6-atom Nb cluster supported on α-cristobalite SiO₂(101) with a single-silanol density of 4.9 nm⁻², lowest-energy geometry found, no chemical reaction with the support / PBEsol (remark: the same calculation in r2SCAN+rVV10 missed its lab check; may include a change of the surface itself; rests on an intact structure that is metastable against reacting with the surface) / detachment energy of one atom to an isolated adatom 5.06 eV
4-atom Ni cluster on the hydroxylated m-HfO₂ (1̄11) surface, with terminal and bridging OH coverages of 2.3 and 2.3 nm⁻², lowest-energy geometry found, no chemical reaction with the support / r2SCAN+rVV10 (remark: this method missed its lab check; rests on an intact structure that is metastable against reacting with the surface) / detachment energy of one atom to an isolated adatom 0.73 eV